First-principles data

## an isolated pair of neutral Al and Sn atoms, lowest electronic state found, spin-unrestricted
scalar-relativistic r²SCAN results
expectation value of S² at a separation of 0.2 Å: 0.75
expectation value of S² at a separation of 0.25 Å: 0.75
expectation value of S² at a separation of 0.3 Å: 3.76
expectation value of S² at a separation of 0.35 Å: 0.75
expectation value of S² at a separation of 0.45 Å: 0.75
expectation value of S² at a separation of 0.5 Å: 0.76